When Pt in place of one Si atom 1.9 Å below the Si-terminated TaSi2(10-12) surface is calculated with rev-vdW-DF2, the height h of Pt above the top atoms of the bare surface is -1.87 Å, the displacement Δr of Pt from its nominal lattice site is 0.10 Å, the closest platinum–silicon contact distance is 2.52 Å, the closest platinum–tantalum contact distance is 2.67 Å, the QTAIM charge of Pt is -1.31 e and the largest atomic displacement in the host lattice is 0.18 Å. We ran rev-vdW-DF2 on substitutional Pt at a top-layer Al site of the Al-terminated RuAl(100) surface and found that its height h of Pt above the top atoms of the bare surface is 0.35 Å, its displacement Δr of Pt from its nominal lattice site is 0.35 Å, its closest platinum–ruthenium contact distance is 2.69 Å, its closest platinum–aluminum contact distance is 2.86 Å, its QTAIM charge of Pt is -0.93 e and its largest atomic displacement in the host lattice is 0.16 Å.